Computed values

r2SCAN run on Al2Co5Ga4 (space group Imm2) finished: avg. distance from Al to its 12 NNs = 2.600 Å
r2SCAN run on Sc8AlInBi2N4 (space group Imm2) finished: avg. distance from Al to its 12 NNs = 3.194 Å
r2SCAN run on AlCu12Ti3 (space group Fmm2) finished: avg. distance from Al to its 12 NNs = 2.597 Å
PBEsol run on AlCo8Ir4TaTi2 (space group Fmm2) finished: avg. distance from Al to its 12 NNs = 2.545 Å